Formula  Space group  Case  Method  Remark  Result  observed
ordered Si0.5Sn0.5  #187  +1.6% biaxial (0001) strain at constant perpendicular cell length  B3PW91  -  calculated smallest direct gap 0.858 eV; energy relative to the unstrained cell 6.457 meV/atom; mean in-plane stress, positive in tension 2.436 GPa  -
KIBr2  #194  -  HSE  -  calculated smallest direct gap 2.933 eV; hole mass (harmonic mean over directions) 2.037 m_e; shear modulus (Hill average) 1.20 GPa; Young's modulus (Hill average) 3.44 GPa; elastic constant C11 8.35 GPa; elastic constant C12 5.14 GPa  -
Cs2H2FCl3  #42  [100] axis strained uniaxially by -2.4%  MN12-L  -  calculated smallest direct gap 4.289 eV  -
Zn2BeSe3  #44  cell parameters taken from BeZn2S3  AM05  -  calculated smallest direct gap 2.553 eV  -
orthorhombic zirconium molybdate  -  (001) biaxial strain, ε = +0.8%  B1WC  -  calculated smallest direct gap 4.719 eV  -
KAgO2  C2/c  +1.5% biaxial strain in the (001) plane, other dimensions held  HSE  -  calculated smallest direct gap 3.197 eV  -
ZnGa2Se2  C2/m  on the lattice of HgGa2Se2  HSE  doubtful: it relaxed to a cell whose proportions differ from the given one's by over 8%  calculated smallest direct gap 2.016 eV  -
Hg2Zn3PbS5Se  #8  -  r2SCAN-L  -  calculated smallest direct gap 1.029 eV  -
full-Heusler AlFe2Ta  -  (110) biaxial strain, ε = +0.8%  MS2  -  calculated smallest direct gap 0.910 eV  -
Ge2N2O  #36  (001) biaxial strain, ε = -0.8%  HLE17  -  calculated smallest direct gap 3.467 eV  -
SnCdPb2Te4  #166  -  GGA-PBEsol  doubtful: the gap is so narrow that the bands may be crossed or inverted  calculated smallest direct gap 0.447 eV  -
AlLuCl6  #5  -  HSE06+D3  -  calculated smallest direct gap 6.260 eV  -
Bi2Na2O2SSe  #99  [001] axis strained uniaxially by -1.5%  OFR2  -  calculated smallest direct gap 1.419 eV  -
PbZnK2O4  #10  cell parameters taken from K2CdPbO4  HISS+SOC  -  calculated smallest direct gap 3.314 eV  -
MgGa2Te4  P-42m  -  DD-r2SCANH  -  calculated smallest direct gap 1.693 eV  -
ordered Cd0.75Hg0.25Te  #215  -  r²SCAN  -  calculated smallest direct gap 0.689 eV  Cd0.75Hg0.25Te (alloy, F-43m): optical gap 1.03 eV (film, electrodeposited, annealed at 300 C, optical absorption)
Be2Zn3Se4Te  R3m  -  mBJ  -  calculated smallest direct gap 2.751 eV  -
InAl2P2Sb  Imm2  -  WC  -  calculated smallest direct gap 0.237 eV  -
K4Cu4SeS3  Imm2  +2.4% biaxial strain in the (010) plane, other dimensions held  DD-RSH-CAM  -  calculated smallest direct gap 2.015 eV  -
AlB4P3As2  R3m  at 1.5 GPa  GFN1-xTB (tight binding)  -  calculated smallest direct gap 0.632 eV  -
ordered SrS0.5Se0.5  #123  -  AM05  -  calculated smallest direct gap 2.311 eV  -
ZrCaTeO6  #149  -  HSE  -  calculated smallest direct gap 4.732 eV  -
gold(I) cyanide  #183  -  rVV10  -  calculated smallest direct gap 1.344 eV  -
lithium oxide  #136  uniaxially strained by +1.5% along [100], zero transverse strain  HSE  -  calculated smallest direct gap 5.093 eV  -